Computed values

## Si–N bond cleavage in Si(OH)3-NHSi(OH)3 (a silicon nitride cluster model) by OH⁻ with N(CH3)4⁺ in aqueous solution, 3 further explicit waters, etchant at 1 mol/L, its parts already together, associative path
r2SCAN-D4/SMD//B3LYP-D4 results
remark: this method missed its lab check
complexation free energy at 25 °C (reactant complex minus separated reactants): -34.9 kJ/mol
free energy of TS1 (Si–O formation with H transfer) relative to the isolated reactants at 25 °C: 9.5 kJ/mol
ΔG for forming the first intermediate, an adduct, from the separate reactants at 25 °C: 0.3 kJ/mol
relative free energy of the second transition structure (H transfer) at 25 °C, with the sum of the isolated reactants set to zero: 13.5 kJ/mol
Gibbs energy ΔG of the 2nd intermediate (addition complex) relative to the infinitely separated reactants at 25 °C: -29.3 kJ/mol
free energy at 25 °C of the third activated complex (cleavage of the Si-N bond) with the separated reactants taken as zero: -23.0 kJ/mol

## OH⁻-mediated breaking of the Si–H bond of SiH$_{2}$(NH$_{2}$)–H in water (cluster model for H-rich nitride or polysilazane), 1 M etchant, 3 more waters treated explicitly, associative channel
PBE0-D3(BJ)/SMD//B3LYP-D4 results
remark: this method missed its lab check
complexation free energy at 25 °C (reactant complex minus separated reactants): 27.2 kJ/mol
G$_{rel}$ of the 1st TS (forming Si–O bond, 25 °C, zero at separated reactants): 44.7 kJ/mol
ΔG for forming the first intermediate, an adduct, from the separate reactants at 25 °C: 22.2 kJ/mol
relative free energy of the second transition structure (H transfer) at 25 °C, with the sum of the isolated reactants set to zero: 33.8 kJ/mol
Gibbs energy ΔG of the 2nd intermediate (addition complex) relative to the infinitely separated reactants at 25 °C: 10.0 kJ/mol
free energy of the Si–O bond-forming transition state TS3 relative to the isolated reactants at 25 °C: 44.1 kJ/mol

## oxidative attack of H$_{2}$O$_{2}$ on the Si–Si bond of SiH(SiH$_{3}$)$_{2}$–SiH$_{3}$ (a cluster representing silicon) in water, extra explicit H2O: 6, etchant: 1 mol/L, reaction type: multistep oxidation
r2SCAN-D4/SMD//B3LYP-D4 results
remark: this method missed its lab check
complexation free energy at 25 °C (reactant complex minus separated reactants): 31.5 kJ/mol
ΔG$_{TS1}$ vs. isolated reactants (Si–O bond making plus 2 H transfers, T = 25 °C): 80.7 kJ/mol
Gibbs free energy of the intermediate (bond intact) relative to the separated reactants at 25 °C: 75.7 kJ/mol
Gibbs free energy change from the separate reactants to transition state 2 (Si–O bond formation, Si–Si and O–O bond rupture, H transfer) at 25 °C: 75.3 kJ/mol
relative Gibbs energy of the post-reaction complex (25 °C, separated reactants as zero): -433.5 kJ/mol

## the aqueous cleavage of the Mo-O bond of MoO2(OH)-OMoO2OH (a cluster model of MoO3) by water, 2 further explicit waters, in pure water, hydrolysis
r2SCAN-D4/SMD//B3LYP-D4 results
remark: this method missed its lab check; includes the metal's uptake of water; the metal may hold too few waters; forms with a further bridge, which can be much lower, were left out
complexation free energy at 25 °C (reactant complex minus separated reactants): -14.7 kJ/mol
G(TS) − ΣG(isolated reactants) for Mo–O bond cleavage at 25 °C: 19.2 kJ/mol
relative Gibbs energy of the post-reaction complex (25 °C, separated reactants as zero): 0.5 kJ/mol

## aqueous SiF$_{3}$-OSiH$_{3}$ + F⁻ reaction (Si–O cleavage, SiO$_{2}$ cluster model), no added explicit water, 1 mol L⁻¹ etchant, associative reaction path
LC-ωPBE-D3(BJ)/SMD//B3LYP-D4 results
remark: this method missed its lab check; with so few waters the separated reactants lie too high, so the etchant seems too reactive
complexation free energy at 25 °C (reactant complex minus separated reactants): 18.5 kJ/mol
ΔG$_{IM}$ relative to the sum of the isolated reactants (adduct intermediate, T = 25 °C): -107.9 kJ/mol
relative Gibbs energy of the post-reaction complex (25 °C, separated reactants as zero): 45.8 kJ/mol

## Si–O bond cleavage in Si(OSiH$_{3}$)$_{2}$(OH)-OSiH$_{3}$ (a cluster model of SiO$_{2}$) by HF in aqueous solution, 1 M etchant, 3 more waters treated explicitly, associative channel
ωB97M-V/C-PCM//B3LYP-D4 results
remark: this method missed its lab check
complexation free energy at 25 °C (reactant complex minus separated reactants): 25.1 kJ/mol

## NH$_{3}$-promoted Si–N hydrolysis of the silicon nitride model cluster Si(NH$_{2}$)(OH)$_{2}$-NHSiH$_{3}$ in water, 1 M etchant, 3 more waters treated explicitly, associative channel
ωB97M-V/C-PCM//B3LYP-D4 results
remark: this method missed its lab check
complexation free energy at 25 °C (reactant complex minus separated reactants): 30.0 kJ/mol
free energy of TS1 (Si–O formation with H transfer) relative to the isolated reactants at 25 °C: 60.4 kJ/mol
ΔG for forming the first intermediate, an adduct, from the separate reactants at 25 °C: 35.1 kJ/mol
Gibbs energy ΔG of the 2nd intermediate (addition complex) relative to the infinitely separated reactants at 25 °C: 7.9 kJ/mol
Gibbs energy ΔG of transition state 3 (hydrogen transfer step) with respect to infinitely separated reactants at 25 °C: 46.4 kJ/mol
G$_{rel}$ of the 3rd intermediate (adduct, T = 25 °C, zero at isolated reactants): 40.1 kJ/mol

## the aqueous cleavage of the Sn-O bond of Sn(OH)3-OGa(OH)2(H2O) (a cluster model of an oxide of In, Ga, Zn or Sn, such as IGZO or ITO) by water, 3 further explicit waters, in pure water, hydrolysis
ωB97M-V/SMD//B3LYP-D4 results
remark: this method missed its lab check; includes the metal's uptake of water; the metal may hold too few waters; forms with a further bridge, which can be much lower, were left out
complexation free energy at 25 °C (reactant complex minus separated reactants): -72.0 kJ/mol
relative Gibbs energy of the post-reaction complex (25 °C, separated reactants as zero): -53.6 kJ/mol

## splitting of Zn(OH)(H$_{2}$O)$_{2}$-OGa(OH)$_{2}$(H$_{2}$O) at the Zn-O linkage by aqueous HF etchant (cluster model for IGZO, ITO and other In, Ga, Zn or Sn oxides), with 3 extra explicit water molecules and 1 M etchant, route where the new group first attaches to the metal
PBE0-D3(BJ)/SMD//B3LYP-D4 results
remark: this method missed its lab check; includes the metal's uptake of water; the metal may hold too few waters; forms with a further bridge, which can be much lower, were left out
complexation free energy at 25 °C (reactant complex minus separated reactants): -33.6 kJ/mol
G$_{rel}$ of the intermediate after coordination of a new non-water ligand to the metal and before bond cleavage (25 °C, reference: separated reactants): -27.8 kJ/mol
ΔG‡(TS2) with respect to the separated reactants for Zn–O bond scission at 25 °C: -1.3 kJ/mol
relative Gibbs energy of the post-reaction complex (25 °C, separated reactants as zero): -22.3 kJ/mol

## Zr-O bond breaking by H$_{2}$O$_{2}$(aq), without O-O scission, in ZrO$_{2}$ modeled as a Zr(OH)$_{2}$F-OZr(OH)$_{3}$ cluster, with 3 extra explicit water molecules and 1 M etchant, route where the new group first attaches to the metal
r2SCAN-D4/SMD//B3LYP-D4 results
remark: this method missed its lab check; includes the metal's uptake of water; the metal may hold too few waters; forms with a further bridge, which can be much lower, were left out
complexation free energy at 25 °C (reactant complex minus separated reactants): -71.1 kJ/mol
G$_{rel}$ of the 1st TS (forming Zr–O bond, 25 °C, zero at separated reactants): -59.0 kJ/mol
relative free energy ΔG of IM1 at 25 °C (bond still intact, new ligand other than water at the metal centre, separated reactants taken as zero): -85.0 kJ/mol
relative free energy of the second transition structure (H transfer) at 25 °C, with the sum of the isolated reactants set to zero: -76.3 kJ/mol
ΔG of INT3 vs. separated reactants (bond intact, new ligand other than H2O on the metal, 25 °C): -104.9 kJ/mol

## aqueous cleavage of the Si-Sb bond of SiH2(OH)-SbH2 (a cluster model of antimony-doped silicon) by water (helped by NH3), 1 M etchant, 3 more waters treated explicitly, associative channel
LC-ωPBE-D3(BJ)/SMD//B3LYP-D4 results
remark: this method missed its lab check
complexation free energy at 25 °C (reactant complex minus separated reactants): 14.1 kJ/mol
free energy of TS1 (Si–O formation with H transfer) relative to the isolated reactants at 25 °C: 42.8 kJ/mol
ΔG for forming the first intermediate, an adduct, from the separate reactants at 25 °C: 36.6 kJ/mol
ΔG‡(TS2) with respect to the separated reactants for Si–Sb bond scission at 25 °C: 56.4 kJ/mol
relative free energy of the bond-cleaved second intermediate bearing a new group on its center (25 °C, sum of isolated reactants set to zero): -3.0 kJ/mol
Gibbs energy ΔG of transition state 3 (hydrogen transfer step) with respect to infinitely separated reactants at 25 °C: 20.3 kJ/mol

## oxidation of the Si-Si bond of Si(OH)-Si by H$_{2}$O$_{2}$ with HF in water, at a corner of a ten-atom silicon cage capped with H as on a (111) face (cluster model), 3 more explicit waters, c(etchant) = 1 mol/L, etchant preassembled, oxidation in multiple steps
LC-ωPBE-D3(BJ)/SMD//B3LYP-D4 results
remark: this method missed its lab check
complexation free energy at 25 °C (reactant complex minus separated reactants): 17.7 kJ/mol
ΔG$_{TS1}$ vs. isolated reactants (Si–O bond making plus 3 H transfers, T = 25 °C): 98.3 kJ/mol
ΔG$_{IM}$ relative to the sum of the isolated reactants (adduct intermediate, T = 25 °C): 98.2 kJ/mol
relative Gibbs energy of TS2 at 25 °C (forming Si–O, breaking Si–Si and O–O, 3 H transfers, separated reactants = 0): 125.5 kJ/mol
relative Gibbs energy of the post-reaction complex (25 °C, separated reactants as zero): -479.3 kJ/mol

## oxidative attack of peracetic acid on the Ge–Si bond of GeH$_{2}$F–SiH$_{3}$ (a cluster mimicking SiGe) in aqueous medium, extra explicit H2O: 3, etchant: 1 mol/L, reaction type: multistep oxidation
r2SCAN-D4/SMD//B3LYP-D4 results
remark: this method missed its lab check
complexation free energy at 25 °C (reactant complex minus separated reactants): 23.3 kJ/mol
G$_{rel}$ of the 1st TS (forming Si–O bond, 25 °C, zero at separated reactants): 77.4 kJ/mol
Gibbs free energy of the intermediate (bond intact) relative to the separated reactants at 25 °C: 58.5 kJ/mol
Gibbs energy of the second transition state relative to the separated reactants (Ge-O forms, Ge-Si breaks, O-O breaks and H transfer, 25 °C): 49.3 kJ/mol
relative Gibbs energy of the post-reaction complex (25 °C, separated reactants as zero): -416.2 kJ/mol

## Si–N scission in SiCN by F⁻(aq) with NH$_{4}$⁺(aq) (cluster model: Si(CH$_{3}$)(NH$_{2}$)$_{2}$-NHSiH$_{3}$), 1 M pre-complexed etchant, +3 explicit H2O, associative route
ωB97M-V/SMD//B3LYP-D4 results
remark: this method missed its lab check
complexation free energy at 25 °C (reactant complex minus separated reactants): 18.0 kJ/mol
G$_{rel}$ of the 1st TS (forming Si–F bond, 25 °C, zero at separated reactants): 38.4 kJ/mol
ΔG for forming the first intermediate, an adduct, from the separate reactants at 25 °C: -9.2 kJ/mol
Gibbs energy ΔG of the 2nd intermediate (addition complex) relative to the infinitely separated reactants at 25 °C: 54.1 kJ/mol
Gibbs energy ΔG of transition state 3 (hydrogen transfer step) with respect to infinitely separated reactants at 25 °C: 55.8 kJ/mol
G$_{rel}$ of the 3rd intermediate (adduct, T = 25 °C, zero at isolated reactants): 26.1 kJ/mol

## Ge–O scission in SiGe oxide by F⁻(aq) (cluster model: Ge(OH)$_{3}$-OSiH$_{3}$), 1 M etchant, 2 more waters treated explicitly, associative channel
ωB97M-V/SMD//B3LYP-D4 results
remark: this method missed its lab check
complexation free energy at 25 °C (reactant complex minus separated reactants): 2.4 kJ/mol
G$_{rel}$ of the 1st TS (forming Ge–F bond, 25 °C, zero at separated reactants): 8.7 kJ/mol
ΔG$_{IM}$ relative to the sum of the isolated reactants (adduct intermediate, T = 25 °C): -13.3 kJ/mol
ΔG‡(TS2) with respect to the separated reactants for Ge–O bond scission at 25 °C: 43.9 kJ/mol
relative Gibbs energy of the post-reaction complex (25 °C, separated reactants as zero): 0.0 kJ/mol

## HF$_{2}$⁻-induced Si-H bond rupture in the SiH(CH$_{3}$)$_{2}$-H cluster of hydrogen-rich SiC or SiCO in water, 3 more waters included explicitly, 1 mol dm⁻³ etchant, proceeds directly with no adduct
DLPNO-CCSD(T)/CBS//B3LYP-D4 plus ωB97M-V/SMD solvation results
remark: this method missed its lab check
complexation free energy at 25 °C (reactant complex minus separated reactants): 32.0 kJ/mol
ΔG(separated reactants → TS) at 25 °C for Si–H rupture accompanied by Si–F formation and H transfer: 91.2 kJ/mol
relative Gibbs energy of the post-reaction complex (25 °C, separated reactants as zero): -50.5 kJ/mol

## Ge–O bond cleavage in Ge(SiH$_{3}$)$_{3}$-OH (a cluster model of SiGe) by HF in aqueous solution, 3 more waters included explicitly, 1 mol dm⁻³ etchant, proceeds directly with no adduct
PBE0-D3(BJ)/SMD//B3LYP-D4 results
remark: this method missed its lab check
complexation free energy at 25 °C (reactant complex minus separated reactants): 13.1 kJ/mol
Gibbs free energy of the transition state (Ge–F formation, Ge–O cleavage, 4 H transfers) relative to the separated reactants at 25 °C: 68.5 kJ/mol
relative Gibbs energy of the post-reaction complex (25 °C, separated reactants as zero): 10.7 kJ/mol

## Si–Ge bond oxidation reaction between SiH$_{3}$-GeH$_{3}$ (cluster representation of SiGe) and the aqueous H$_{2}$O$_{2}$/NH$_{3}$ system, 3 more explicit waters, c(etchant) = 1 mol/L, etchant preassembled, oxidation in multiple steps
r2SCAN-D4/SMD//B3LYP-D4 results
remark: this method missed its lab check
complexation free energy at 25 °C (reactant complex minus separated reactants): 27.8 kJ/mol
G$_{rel}$ of the 1st TS (forming Si–O bond, 25 °C, zero at separated reactants): 52.3 kJ/mol
ΔG$_{IM}$ relative to the sum of the isolated reactants (adduct intermediate, T = 25 °C): 45.8 kJ/mol
TS2 free energy at 25 °C referenced to infinitely separated reactants (Ge-O bond making, Si-Ge and O-O bond breaking, H transfer): 48.1 kJ/mol
relative Gibbs energy of the post-reaction complex (25 °C, separated reactants as zero): -395.4 kJ/mol

## aqueous cleavage of the Sn-O bond of Sn(CH3)(OH)2-OSn(OH)2CH3 (a cluster model of a tin-oxo resist) by HF2⁻ with NH4⁺, route starting with metal binding of the new group, in 1 M pre-associated etchant with 3 extra explicit solvent waters
ωB97M-V/C-PCM//B3LYP-D4 results
remark: this method missed its lab check; includes the metal's uptake of water; the metal may hold too few waters; forms with a further bridge, which can be much lower, were left out
complexation free energy at 25 °C (reactant complex minus separated reactants): -29.9 kJ/mol
G$_{rel}$ of the 1st TS (forming Sn–F bond, 25 °C, zero at separated reactants): -6.3 kJ/mol
free energy of the second transition state (formation of the Sn–F bond) relative to the isolated reactants at 25 °C: -28.5 kJ/mol
ΔG(separated reactants → Int2) at 25 °C, with the bond still intact and a new ligand other than water on the metal: -72.0 kJ/mol
ΔG‡ of TS3 (step with 2 H transfers) with respect to the separated reactants at 25 °C: -48.8 kJ/mol

## aqueous cleavage of the Zn-O bond of Zn(OH)(H$_{2}$O)$_{2}$-OIn(OH)$_{2}$(H$_{2}$O) (a cluster model of an oxide of In, Ga, Zn or Sn, such as IGZO or ITO) by oxalic acid, with 3 extra explicit water molecules and 1 M etchant, route where the new group first attaches to the metal
ωB97M-V/C-PCM//B3LYP-D4 results
remark: this method missed its lab check; includes the metal's uptake of water; the metal may hold too few waters; forms with a further bridge, which can be much lower, were left out
complexation free energy at 25 °C (reactant complex minus separated reactants): -81.3 kJ/mol
G$_{rel}$ of the 1st TS (forming Zn–O bond, 25 °C, zero at separated reactants): -79.7 kJ/mol
relative free energy ΔG of IM1 at 25 °C (bond still intact, new ligand other than water at the metal centre, separated reactants taken as zero): -97.1 kJ/mol
free energy of the second transition state (formation of the Zn–O bond) relative to the isolated reactants at 25 °C: -95.9 kJ/mol
free energy at 25 °C of the third activated complex (cleavage of the Zn-O bond) with the separated reactants taken as zero: -84.8 kJ/mol

## OH⁻-induced rupture of the Si–F bond of Si(OH)$_{3}$-F in aqueous media, 1 further explicit water, etchant at 1 mol/L, associative path
r2SCAN-D4/SMD//B3LYP-D4 results
remark: this method missed its lab check; with so few waters the separated reactants lie too high, so the etchant seems too reactive
complexation free energy at 25 °C (reactant complex minus separated reactants): -44.3 kJ/mol
free energy of TS1 (Si–O formation with H transfer) relative to the isolated reactants at 25 °C: -0.4 kJ/mol
ΔG$_{IM}$ relative to the sum of the isolated reactants (adduct intermediate, T = 25 °C): -47.7 kJ/mol
ΔG‡(TS2) with respect to the separated reactants for Si–F bond scission at 25 °C: -36.7 kJ/mol
relative Gibbs energy of the post-reaction complex (25 °C, separated reactants as zero): -57.9 kJ/mol

## aqueous oxidation of the Si-P bond of SiH2(OH)-PH2 (a cluster model of phosphorus-doped silicon) by peracetic acid with HF, 3 more explicit waters, c(etchant) = 1 mol/L, etchant preassembled, oxidation in multiple steps
ωB97M-V/C-PCM//B3LYP-D4 results
remark: this method missed its lab check
complexation free energy at 25 °C (reactant complex minus separated reactants): 35.4 kJ/mol
ΔG$_{IM}$ relative to the sum of the isolated reactants (adduct intermediate, T = 25 °C): 66.5 kJ/mol
Gibbs free energy of TS2 relative to separated reactants (P–O formation, Si–P cleavage, O–O cleavage and 2 H transfers, 25 °C): 95.8 kJ/mol
relative Gibbs energy of the post-reaction complex (25 °C, separated reactants as zero): -417.3 kJ/mol

## aqueous cleavage of the Si-B bond of Si(OH)3-BH3⁻ (a cluster model of boron-doped silicon) by F⁻, 1 M etchant, +3 explicit H2O, dissociative route
r2SCAN-D4/SMD//B3LYP-D4 results
remark: this method missed its lab check; continuum solvation is poor at so high a charge
complexation free energy at 25 °C (reactant complex minus separated reactants): 24.3 kJ/mol
Gibbs energy at 25 °C of the hydrogen-transfer transition state TS1 with respect to the infinitely separated reactants: 126.4 kJ/mol
free energy of INT1 (bond still intact) relative to isolated reactants at 25 °C: 37.6 kJ/mol
ΔG(TS2, 3 H transfers) vs. separated reactants at 25 °C: 57.2 kJ/mol
relative Gibbs free energy of intermediate 2 at 25 °C (bond broken and not replaced, separated reactants = 0): 38.3 kJ/mol
free energy of the Si–F bond-forming transition state TS3 relative to the isolated reactants at 25 °C: 65.7 kJ/mol

## aqueous oxidation of the Si-B bond of SiH2(OH)-BH3⁻ (a cluster model of boron-doped silicon) by H2SO5, 3 more explicit waters, c(etchant) = 1 mol/L, etchant preassembled, oxidation in multiple steps
ωB97M-V/C-PCM//B3LYP-D4 results
remark: this method missed its lab check
complexation free energy at 25 °C (reactant complex minus separated reactants): -4.1 kJ/mol
Gibbs energy at 25 °C of the hydrogen-transfer transition state TS1 with respect to the infinitely separated reactants: 52.3 kJ/mol
free energy of INT1 (bond still intact) relative to isolated reactants at 25 °C: -32.9 kJ/mol
free energy of the second transition state (Si–O bond formation and hydrogen transfer) with respect to the isolated reactants at 25 °C: -14.7 kJ/mol
Gibbs energy ΔG of the 2nd intermediate (addition complex) relative to the infinitely separated reactants at 25 °C: -13.0 kJ/mol
G$_{rel}$ of the 3rd intermediate (adduct, T = 25 °C, zero at isolated reactants): -21.2 kJ/mol